First-principles data

## AlHf4N4 in I4/m, on the lattice of ScHf4N4
r²SCAN results
remark: doubtful: two programs disagree under PBEsol
average nearest-neighbor distance at the 4-coordinate Al site: 2.332 Å

## CsAlTe2 in C2
GGA-PBEsol results
average nearest-neighbor distance at the 4-coordinate Al site: 2.624 Å